Computed values

H interstitial in low-density amorphous InGaZnO4 (5.24 g/cm³), average over 5 sites with 1 In around the site | HSE (remark: a learned potential made the glass; not checked against measurements; in r2SCAN it would probably ionise first at some sites) | lowest elementary-step migration energy of metal-bound H to another metal, charge -1 0.73 eV